According to LDA, MgAgSe2O6 in C2/m (remark: doubtful: it includes the strain energy of another functional's geometry) has an E_form of -1.24 eV per atom. At the r²SCAN level, monoclinic Sb2SeSn2Te4 in Cm, monoclinic shows an E_form of -0.17 eV per atom. According to AM05, rhombohedral HgPb4S2Se3 in R3m, rhombohedral has an E_form of -0.34 eV per atom. According to PBEsol+D3(BJ), Ba3Cd3SbAs2H3 in R3 has an E_form of -0.68 eV per atom. At the vdW-DF-C09 level, Sr2LaRu3O9 in P-3m1 (remark: doubtful: it includes the strain energy of another functional's geometry) shows an E_form of -2.28 eV per atom. At the MACE-MPA-0 (machine-learned potential) level, rhombohedral Cd3MgS2Se2 in R3m, rhombohedral shows an E_form of -0.69 eV per atom. At the BLYP level, tetragonal AgPtW in P4/nmm, tetragonal shows an E_form of -0.13 eV per atom. At the r²SCAN level, monoclinic CdHg3SSe2Te in Cm, monoclinic shows an E_form of -0.35 eV per atom.